Computed values

substitutional B in the Σ5 (310) symmetric tilt grain boundary about [001] in diamond-cubic Si, substituting on the most open Si site, charge -1, one solute atom per 0.94 nm²
functional: r2SCAN
remark: not checked against measurements; no finite-size charge correction
segregation energy relative to a substitutional site in bulk Si (negative = favorable segregation): 0.22 eV